Simulation summary

crystal, space group, functional, result
tetragonal Fe₃Hf₂Zr, P4/mmm, r2SCAN, quadrupole coupling size (Zr) 0.916 MHz; highest NQR line (Zr) 0.275 MHz
triclinic GeTe₃V, P1̄, r2SCAN+rVV10, quadrupole coupling size (V) 5.81 MHz; highest NQR line (V) 1.15 MHz
trigonal BiCl₆MnNa, P3̄1c, r2SCAN+U+rVV10, quadrupole coupling size (Bi) 45.1 MHz; highest NQR line (Bi) 7.52 MHz; field gradient Vzz (Mn) 0.05 ×10²¹ V/m²; field gradient's asymmetry (Mn) 0.00; quadrupole coupling size (Mn) 0.402 MHz; highest NQR line (Mn) 0.121 MHz
tetragonal GePd₂PuSi, I4mm, r2SCAN, quadrupole coupling size (Ge) 19.4 MHz; highest NQR line (Ge) 3.21 MHz; field gradient Vzz (Si) 2.07 ×10²¹ V/m²; field gradient's asymmetry (Si) 0.25
HfZrBiSb, P-6m2, r2SCAN+rVV10, quadrupole coupling size (Zr) 12.6 MHz; highest NQR line (Zr) 3.77 MHz; field gradient Vzz (Sb) 3.72 ×10²¹ V/m²; field gradient's asymmetry (Sb) 0.00; quadrupole coupling size (Sb) 48.8 MHz; highest NQR line (Sb) 14.6 MHz
tetragonal Ca₂Pt₃Si₄V, P4̄m2, r2SCAN, quadrupole coupling size (V) 1.92 MHz; highest NQR line (V) 0.412 MHz
monoclinic Ca₂FMoO₄, C2/m, r2SCAN+U, quadrupole coupling size (Mo) 7.25 MHz; highest NQR line (Mo) 2.08 MHz; field gradient Vzz (F) -5.65 ×10²¹ V/m²; field gradient's asymmetry (F) 0.03
monoclinic CoCu₂Y₈, C2/m, r2SCAN, quadrupole coupling size (Cu) 21.8 MHz; highest NQR line (Cu) 11.4 MHz
orthorhombic BaF₄H₂O₂Te, Pmn2₁, r2SCAN, quadrupole coupling size (H) 0.249 MHz; highest NQR line (H) 0.192 MHz; field gradient Vzz (Te) -40.8 ×10²¹ V/m²; field gradient's asymmetry (Te) 0.48; field gradient Vzz (O) 10.8 ×10²¹ V/m²; field gradient's asymmetry (O) 0.99
monoclinic Al₂Ga₂Mg, C2/c, r2SCAN, quadrupole coupling size (Al) 2.11 MHz; highest NQR line (Al) 0.611 MHz
tetragonal ordered Rb₀.₅K₀.₅Au₂As, I4̄, r2SCAN+rVV10, quadrupole coupling size (K) 1.89 MHz; highest NQR line (K) 0.946 MHz
orthorhombic BBaGaO₄, Pccn, r2SCAN, quadrupole coupling size (Ga) 11.9 MHz; highest NQR line (Ga) 6.27 MHz; field gradient Vzz (B) 2.53 ×10²¹ V/m²; field gradient's asymmetry (B) 0.30; quadrupole coupling size (B) 2.48 MHz; highest NQR line (B) 1.26 MHz
hexagonal CInNbTa, P6̄m2, r2SCAN, quadrupole coupling size (Nb) 31.4 MHz; highest NQR line (Nb) 5.24 MHz; field gradient Vzz (C) 0.14 ×10²¹ V/m²; field gradient's asymmetry (C) 0.00
tetragonal Al₄Au₃La₂Sb, P4̄m2, r2SCAN, quadrupole coupling size (Sb) 242 MHz; highest NQR line (Sb) 72.6 MHz
tetragonal MgMo₂Si₂, P4/mbm, r2SCAN, quadrupole coupling size (Mo) 2.41 MHz; highest NQR line (Mo) 0.661 MHz; field gradient Vzz (Si) -0.91 ×10²¹ V/m²; field gradient's asymmetry (Si) 0.08
monoclinic Bi₂La₄N₂Se, C2/m, r2SCAN+rVV10, quadrupole coupling size (N) 0.628 MHz; highest NQR line (N) 0.480 MHz; field gradient Vzz (Se) -2.59 ×10²¹ V/m²; field gradient's asymmetry (Se) 0.87